First-principles data

Calculations on the strontium tin phosphide Sr5Sn2P6 (Pbam) with r²SCAN yield an energy of formation of -1.0 eV per atom.